{"formula": "SrPdAuSi2", "sg": "I-4m2", "xc": "DFT-r2SCAN", "field gradient Vzz (Sr) [×10²¹ V/m²]": -0.51, "field gradient's asymmetry (Sr)": 0.00, "quadrupole coupling size (Sr) [MHz]": 3.77, "highest NQR line (Sr) [MHz]": 0.628, "field gradient Vzz (Pd) [×10²¹ V/m²]": 1.92, "field gradient's asymmetry (Pd)": 0.00}
{"formula": "GdAgTl", "sg": "P-6m2", "xc": "DFT-r2SCAN", "mean Bader charge (Gd) [e]": 1.42, "mean Bader charge (Ag) [e]": -0.63, "mean Bader charge (Tl) [e]": -0.79}